{"compound": "NaZrBO4", "space_group": "Pnma", "system": "temperature: 300, mass of: Na, mass: 40.1", "method": "Boltzmann equation in PET-MAD, on a structure that the potential relaxed and DFT didn't, with Na's mass set to 40.1", "average κL at 300 K (MLIP, BTE, one element's mass modified) [W/(m K)]": 3.64, "lattice thermal conductivity along the most conductive direction at 300 K from the Boltzmann transport equation (machine-learned potential, atomic mass of one element changed) [W/(m K)]": 6.43, "lattice thermal conductivity along the least conductive direction at 300 K (BTE, machine-learned potential, atomic mass of one element changed) [W/(m K)]": 1.96, "lattice thermal conductivity anisotropy ratio κ_max/κ_min at 300 K (BTE, machine-learned potential, one element's mass changed)": 3.28, "average isotopically pure lattice thermal conductivity at 300 K (BTE, machine-learning potential, atomic mass of one element changed) [W/(m K)]": 3.70, "mean frequency-normalised phonon broadening at 300 K from Boltzmann transport using an ML force field with one element's atomic mass artificially changed [%]": 2.38}
{"compound": "La2SO6", "space_group": "C2/c", "system": "temperature: 300, mass of: La, mass: 209.0", "method": "Boltzmann equation in PET-MAD, on a structure that the potential relaxed and DFT didn't, with La's mass set to 209", "average κL at 300 K (MLIP, BTE, one element's mass modified) [W/(m K)]": 2.90, "lattice thermal conductivity along the most conductive direction at 300 K from the Boltzmann transport equation (machine-learned potential, atomic mass of one element changed) [W/(m K)]": 3.50, "lattice thermal conductivity along the least conductive direction at 300 K (BTE, machine-learned potential, atomic mass of one element changed) [W/(m K)]": 1.81, "lattice thermal conductivity anisotropy ratio κ_max/κ_min at 300 K (BTE, machine-learned potential, one element's mass changed)": 1.93, "average isotopically pure lattice thermal conductivity at 300 K (BTE, machine-learning potential, atomic mass of one element changed) [W/(m K)]": 2.92, "mean frequency-normalised phonon broadening at 300 K from Boltzmann transport using an ML force field with one element's atomic mass artificially changed [%]": 2.50}